Simulation summary

We ran r²SCAN+rVV10 on the reaction Ru(tmm)(CO)3 → C7H5O3Ru* + H* (by C-H scission; Ru(tmm)(CO)3 = tricarbonyl(trimethylenemethane)ruthenium) at a full inhibitor layer of (dimethylamino)dimethyl(octyl)silane (bound by SiMe2(nOct)(NMe2) → SiC12H28N* + ½ H2; 1.9 per nm²) on clean (0001) surface of ruthenium (in-plane cell area 1.57 nm²) (remark: an unconfirmed saddle) and found that its Bader charge of the reacting Ru atom at the transition state is 0.11 e, its Bader charge of the reacting C atom at the transition state is -0.26 e and its Bader charge of the reacting H atom at the transition state is -0.05 e.

We ran r²SCAN+rVV10 on the reaction WF5* + H2 → WHF4* + HF on disordered RuO2 layer on Ru(0001), with 3.8 OH per nm² (a model of ruthenium's native oxide), carrying the product of WF6 → WF5* + F* (with further changes of bonds) (1.57 nm² cell) (remark: one patch of a glass that a learned potential made; the precursor's own reaction is doubtful) and found that its Bader charge of the reacting Ru atom at the transition state is 1.25 e, its Bader charge of the reacting W atom at the transition state is 3.13 e and its Bader charge of the reacting F atom at the transition state is -0.66 e.